Formula & Space group & System & Functional & Remark & Result \\
\hline
Zr2Pt2Ga (010) & C2/c & d_slab = 5.6 Å & GGA-PBEsol & - & calculated band gap 0.00 eV \\
Ti3Se4 & P63/m & Al substituting for Ti, 1 in 12 & HSE & doubtful: it includes the strain energy of another functional's geometry & substitution energy 1.90 eV \\
V3Se & Pm-3n & - & r²SCAN & - & volume 13.0 Å³ per atom \\
Pt2Ni3 & I4/mmm & - & PBEsol+DMFT & - & largest lasting moment of a d shell in the paramagnet 0.453 μB; largest instantaneous moment of a d shell 1.060 μB; mass enhancement of the quasiparticles 1.999 \\